DFT results

| Formula | Symmetry | System | Functional | Remark | Result |
|---|---|---|---|---|---|
| rock-salt VC | Fm-3m | - | PBEsol | without LO-TO splitting | highest-frequency Γ mode without LO–TO splitting 569 1/cm |
| FeCoPt | I4mm | on the lattice of FeCoNi | PBE | - | mean Fermi velocity ⟨v_F⟩ 3.262 10⁵ m/s; maximum site-projected spin moment 2.513 μ_B |
| TaBiCa2O6 | P4/mmm | - | MACE-MPA-0 (machine-learned potential) | without LO-TO splitting | highest-frequency Γ mode without LO–TO splitting 790 1/cm |
| NiPtFe2 | Cmmm | - | MACE-MPA-0 (machine-learned potential) | without LO-TO splitting | highest-frequency Γ mode without LO–TO splitting 255 1/cm |